Sc5Se4S (R-3m) was studied in r²SCAN, where its net magnetic moment μ equals 0.00 μB/atom.

Within HSE06+D3, SnSe (Pnma) is found to have a net magnetic moment μ of 0.00 μB/atom.

Within r²SCAN+rVV10, HgSnS3 (P21/m) is found to have a net magnetic moment μ of 0.00 μB/atom.

LaCu2Ga5 (Immm) was studied in r²SCAN, where its net magnetic moment μ equals 0.00 μB/atom.

HoPt2 (Fd-3m) was studied in r²SCAN (remark: 4f moments left out), where its net magnetic moment μ equals 0.00 μB/atom. When HoPt2 (Fd-3m) is measured, the saturation moment per atom is 2.96 μB.

ZnHfN2 (P3m1) was studied in r²SCAN+rVV10, where its net magnetic moment μ equals 0.00 μB/atom.

Within optB86b-vdW, Nb3WSe8 (Pm) is found to have a net magnetic moment μ of 0.00 μB/atom.

Cd4TeSe3 (Pmm2) was studied in B3LYP, where its net magnetic moment μ equals 0.00 μB/atom.

n = 3 Ruddlesden-Popper Ca4Ti3O10 was studied in HSE, where its net magnetic moment μ equals 0.00 μB/atom.

Within r²SCAN, Li2VF4 (Imma) is found to have a net magnetic moment μ of 0.00 μB/atom.

YNi2Ga5 (Immm) was studied in r²SCAN, where its net magnetic moment μ equals 0.00 μB/atom.

MnFeCo6 (Amm2) was studied in r²SCAN, where its net magnetic moment μ equals 2.21 μB/atom.

Within r²SCANh, Tb2TiO5 (Pnma) (remark: 4f moments left out) is found to have a net magnetic moment μ of 0.00 μB/atom.

Within vdW-DF-cx, BiInS (C2/m) is found to have a net magnetic moment μ of 0.00 μB/atom.

Within r²SCAN, K3ScV2O8 (P-3m1) is found to have a net magnetic moment μ of 0.00 μB/atom.

Within HSE, inverse spinel Cd2SnO4 (Imma) is found to have a net magnetic moment μ of 0.00 μB/atom.